Calculated properties

According to r²SCAN + spin-orbit coupling, V4SiTe8 (space group F-43m) has a vanadium orbital moment m_orb for S ∥ a of -0.024 μ_B.